First-principles data

Q: What does r²SCAN give for a free-standing [100] nanowire (d = 0.57 nm) of cubic osmium monosilicide (space group Pm-3m) (6 atoms/cell, cell formula Os3Si3) (remark: magnetic here, unlike the bulk, perhaps spuriously; functionals differ widely on its moments; its moments gain little, and may vanish with more k-points)?
A: The Fermi-level DOS per atom is 0.512 states/(eV atom).

Task: estimate the rev-vdW-DF2 result for CCHCHCC adsorbed on Al/Ir-terminated IrAl(110) precovered with 15.6 Al per nm² (1.02 nm² cell) (remark: the surface itself rearranges).
Answer: d_min(C–Al), adsorbate C to surface Al 1.86 angstrom, max. C-C bond length (adsorbate) 1.48 angstrom and d(C–H) in the adsorbate 1.10 angstrom

Task: estimate the HSE06 ΔSCF on r2SCAN geometries result for the silicon–niobium complex (SiZr–NbZr) in monoclinic zirconia (charge +1, atom: O with 1 Si at 1.69 Å and 3 Zr at 2.41 to 2.84 Å, 1.7 Å from the defect) (remark: such values missed their lab check).
Answer: O 1s binding energy shift with respect to the corresponding site in the pristine bulk 0.53 eV and O 1s XPS chemical shift vs. the mean of all oxygen sites in the defect-free crystal 0.78 eV

Q: What does optB88-vdW//rev-vdW-DF2 give for Al(Me-amd) adsorbed on Al/Cu-terminated η2-CuAl(001) (axes b < c < a) (Me-amd: N,N'-dimethylacetamidinate) (remark: the same calculation in rev-vdW-DF2 missed its lab check)?
A: The ΔE_form (ref. Al(s), CH4(g), NH3(g), H2(g)) is 2.30 eV.

Q: What does r2SCAN+rVV10//rev-vdW-DF2 give for MoOCl4* dissociation into MoOCl3* and Cl* on Si-terminated Mo3Si(110) with 14.8 preadsorbed O atoms per nm² (simulation cell of 1.35 nm² in the surface plane) (remark: the same calculation in rev-vdW-DF2 missed its lab check on clean surfaces' barriers; the layer has a lower arrangement that the search missed; the surface itself rearranges; the layer rearranges into a higher form than its reference, and a lower one may exist; it binds differently on the clean surface)?
A: The transition-state energy relative to that on the clean surface, both referenced to the gas phase is 3.02 eV.

Task: estimate the transition-state theory with Eckart tunneling on r2SCAN-D4//ωB97X-D3(BJ) result for the metathesis reaction HfF4 + SiH(CH3)3 → HfHF3 + SiF(CH3)3 in the gas phase (remark: not checked against measurements).
Answer: log10 k_HPL at 100 °C (k in cm³/molecule/s) -25.0, log10 k_HPL at 200 °C (k in cm³/molecule/s) -22.8, log10 k_HPL at 300 °C (k in cm³/molecule/s) -21.3 and log10 k_HPL at 400 °C (k in cm³/molecule/s) -20.3

Task: estimate the harmonic transition-state theory on RPBE//rev-vdW-DF2 result for the dissociation of Si3H8* into SiH3SiHSiH3* and H* on the Si-terminated HfSi(210) surface (lattice parameters b < c < a) (remark: an adsorbate has partly split; the barrier may be too low, as DFT didn't follow the whole path).
Answer: log10 of the forward rate constant in s⁻¹ at 200 °C 8.0, log10 of the forward rate constant in s⁻¹ at 300 °C 9.0 and log10 of the forward rate constant in s⁻¹ at 400 °C 9.8

Task: estimate the DD-r2SCAN result for a nitrogen atom occupying an oxygen lattice site (NO) in bixbyite indium oxide (M_tot = 2 μ_B at q = +3, M_tot = 1 μ_B at q = +2) (remark: the host also self-traps holes; such values missed their lab check).
Answer: vertical emission energy for radiative hole capture at charge state +2 0.42 eV and vertical excitation energy from the VBM to the defect level, initial charge state +3 3.24 eV